Simulation summary

m-zirconium oxide, (Ca<sub>Zr</sub>–F<sub>O</sub>) defect complex, charge 0, spin 1/2, on the O site with 3 Zr at a mean 2.09 Å, about C1 symmetry, nucleus: Zr with 7 O at 2.05 to 2.30 Å, 4.03 Å from the atom with the most spin by r2SCAN on HSE06 geometries (remark: this charge is never the stable one; the sign means little, as η is near 1) -> quadrupole coupling eQVzz/h of ⁹¹Zr 24.8 MHz